Task: estimate the HSE06+D3(BJ) result for a near-interfacial H_i defect in the a-HfO₂/single-layer WS₂ heterostructure (distance to interface 2 = 5.6 Å, in a-HfO₂, CN(O) = 1 at q = +1, CN(Hf) = 3 at q = -1) (remark: one site in one model; one charge is only metastable; the H stays a proton, with its electrons on the stack's own atoms; its depth differs with its charge; this method missed its lab check; includes rebonding).
Answer: vertical level above valence band of monolayer WS2 (charge 0 to +1) 1.74 eV, relaxation energy after the vertical transition (charge 0 to +1) 2.79 eV and mass-weighted displacement ΔQ between the charge states (+1/0) 9.5 amu^½ Å